{"formula": "Fe3Co2Ir2In", "sg": "Pmmm", "xc": "PBE", "remark": "doubtful: it includes the strain energy of another functional's geometry", "Fe3Ir4In–Fe3Co4In mixing energy (Pmmm endmembers as reference) [meV/atom]": -12.19}